First-principles data

Formula, Space group, System, Functional, Result
Cd2ORb2Se2, C2/m, "P-on-Se substitution (P(Se)), 1 of 8 replaced", r2SCAN+D3(BJ)-ATM, total spin moment per cell 1 μ_B; largest on-site spin moment 0.434 μ_B
Rh3Ti2Zr, P4/mmm, -, r2SCAN, DOS near E_F (about ±0.4 eV) 0.851 states/eV per atom